DFT results

Q: What does r2SCAN+rVV10 give for Ag2AlF5 [Immm]?
A: The K_0 is 82 GPa.

Task: estimate the HSE result for Ba3Ga4O9 [P-1].
Answer: calculated bandgap 4.69 eV

Task: estimate the r2SCAN+D4 result for a (10-11)-oriented surface of LiSbS2 [R-3].
Answer: IP 5.44 eV

Task: estimate the r²SCAN result for a (210)-oriented surface of Sr4W3S7 [Fm-3m].
Answer: γ_surf 0.55 J/m^2

Task: estimate the r²SCAN result for Ca2LaYGa2O8 [P21/m].
Answer: density 4.63 g cm⁻³, E_hull (compound itself excluded from the hull) 6 meV atom⁻¹ and E_coh 5.97 eV atom⁻¹

Task: estimate the r²SCAN result for CuBe3AlO5 [R-3m].
Answer: high-frequency dielectric constant ε_∞ (r2SCAN) 4.19

Q: What does r2SCAN+rVV10 give for beta-TeO3?
A: The ΔH_f is -1.04 eV atom⁻¹.
In experiments on TeO3 (R-3c), the formation enthalpy is -348 kJ/mol (298 K).

Task: estimate the r²SCAN result for Ni6CdZnB4 [Cm].
Answer: K_0 197 GPa

Q: What does r2SCAN+rVV10 give for Ba4MnCu4Ga [P2/m]?
A: The ΔH_f is -0.07 eV atom⁻¹.

Q: What does r²SCAN give for Mg3MnCo4Ni [Imma]?
A: The V/N is 13.7 A^3/atom.

Task: estimate the r²SCAN result for Nd5NSe4 [R-3m].
Answer: V/N 24.4 A^3/atom

Q: What does GW (G0W0@HSE06) give for Ag3Mg2AsO6 [P63/mcm] (start: HSE06)?
A: The calculated bandgap is 2.69 eV.